Formula & Symmetry & Method & Result \\
\hline
CmCO & C2/m & DFT-r2SCAN & Cm-site μ_spin magnitude (incl. SO coupling) 6.15 Bohr magnetons \\
LiAuNpTe₃ & #63 & r2SCAN+rVV10 & Np-projected spin moment magnitude from a calculation with spin-orbit coupling 3.41 Bohr magnetons \\